formula  symmetry  method  bulk modulus B [GPa]
Pt₃B₂S₆  P6/m, hexagonal  DFT (r2SCAN)  25
Al₃Ga₇Sr₄Ge₁₃  P4̄3n, cubic  DFT (r2SCAN)  64
TiIn₂Se₅  C2/m, monoclinic  DFT (r2SCAN)  37
Ti₁₆O₃₁  Cm, monoclinic  r²SCAN+U  190
Ge₂SeCl₂  R3m, rhombohedral  r²SCAN+D4  19
CuZrHf  C2/m, monoclinic  DFT (r2SCAN)  120
V₂CdMg₂O₈  P2₁/c, monoclinic  DFT (r2SCAN)  64
Zr₂CaSrO₆  Pmc2₁, orthorhombic  DFT (r2SCAN)  160